First-principles data

Crystal	Space group	Functional	Band gap E_g neglecting spin-orbit coupling (r2SCAN) [eV]
hexagonal Ba3Ca3As4P2	P-62m	r2SCAN	0.59
GeSiCl	P-3m1	r2SCAN	1.39
orthorhombic Cs2Li2HfPo4	C222	r2SCAN	1.86
monoclinic MgGa2TeS6	C2/c	r2SCAN	1.73